With DD-PBE0 on HSE06 geometries, we obtain for the (V_O–Sc_Zr) defect complex in baddeleyite (zirconium dioxide) (defect charge +2, S = 1/2, O position (3 × Zr, d_avg = 2.09 Å), ~C1 point symmetry) a total spin-up minus spin-down population of the O atoms of 1.03 electrons, a total spin-up minus spin-down population of the Sc atoms of -0.01 electrons and a total spin-up minus spin-down population of the Zr atoms of -0.02 electrons. With HSE06, we obtain for an Y_Sn center in tetragonal rutile tin dioxide (q = 0, S = 1/2, approximate Cs symmetry) a total spin-up minus spin-down population of the O atoms of 1.02 electrons, a total spin-up minus spin-down population of the Sn atoms of -0.02 electrons and a total spin-up minus spin-down population of the Y atoms of -0.01 electrons.